Calculated properties

PBE0-D3(BJ)//ωB97X-D3(BJ) gives gaseous C2HF5 (name: pentafluoroethane) an ionisation energy (vertical) of 13.10 eV and an adiabatic ionization energy of 11.70 eV. HSE06 on r²SCAN+rVV10 geometries gives layered hexagonal phase of Al0.67Sc0.33N with a gallium cation fraction of 16.7%, constrained to stay flat (+3% biaxial strain relative to the wurtzite phase's (0001) plane, one Al24Sc16Ga8N48 SQS cell) (remark: not checked against measurements) a VBM relative to the wurtzite film's VBM (anion-aligned) of 0.81 eV and a conduction-band edge referenced to that of the wurtzite film, with anion-site alignment of -0.26 eV. HSE06 (partly with r²SCAN force constants) + T-matrix and Boltzmann transport gives Sb on Zn's site in wurtzite ZnO (P63mc) (charge +3, no free-carrier scattering, 1e20 defects/cm³) (remark: the same calculation in r2SCAN missed its lab check on dopants that give free carriers; the defect's scattering is probably a little low; the change in the bonds probably reaches beyond the atoms calculated) a κ_L (⊥ c, 300 K) of 28.4 W/m·K and a lattice thermal conductivity along the c axis at 300 K of 26.2 W/m·K. PBEsol on HSE06 geometries predicts that a Si vacancy with added 2 H (charge -1; spin moment 1 μB; 4.3 Å into the Si from the interface; nearest its centre are H at 0.9 Å, H at 0.9 Å and Si at 2.3 Å) in a stack of Si3N4 film on the Si(001) substrate (remark: atoms' shifts narrowly missed their lab check; one small model of the interface) has a defect-induced ΔE_B(Si 2p) (initial state, averaged over 2 atoms 4.5 Å from the defect center) of -0.19 eV. HSE06 on r²SCAN geometries predicts that an O atom (bonded to 1 In and 2 Ga; 3.33 Å from the defect) at an O vacancy (charge 0; the missing O was bonded to 1 In and 2 Ga; nearest metals In at 1.5 Å, Ga at 1.8 Å, Ga at 2.5 Å, Ga at 3.4 Å and Ga at 3.7 Å) in amorphous indium gallium oxide with an atomic In:Ga ratio of 1:5 (remark: such values missed their lab check; a learned potential made the glass) has a ¹⁷O quadrupolar coupling constant C_Q of 5.51 MHz. optB88-vdW//rev-vdW-DF2 gives the reaction MoCp(CO)2(NO)* + O* → Mo(cyclo[CCHCHCHCH])(CO)2(NO)* + OH* on Mo(111) (remark: the same calculation in rev-vdW-DF2 missed its lab check; further bonds break past the saddle) an activation energy relative to the separately adsorbed reactants of 1.23 eV. r2SCAN gives an Ir atom occupying a Ga lattice site in IGZO (R3m, rhombohedral) a nearest-neighbor Ir-O distance (charge state 0) of 1.97 Å, a distance of the Ir atom from the lattice site, charge 0 of 0.36 Å, a nearest-neighbor Ir-O distance (charge state -1) of 1.97 Å and a distance of the Ir atom from the lattice site, charge -1 of 0.55 Å. HSE06 on r²SCAN geometries gives an O atom (bonded to 1 In and 2 Ga; 3.15 Å from the defect) at interstitial H (charge -1; as a hydroxyl; nearest metals In at 2.6 Å, In at 2.6 Å, In at 3.2 Å, Ga at 3.3 Å and Zn at 3.7 Å) in amorphous In-Ga-Zn oxide (In:Ga:Zn = 3:1:1) (remark: such values missed their lab check; a learned potential made the glass; metals trap two of the electrons, and in HSE06 such forms are almost never as stable as charge +1) a ¹⁷O quadrupolar coupling constant C_Q of 4.84 MHz.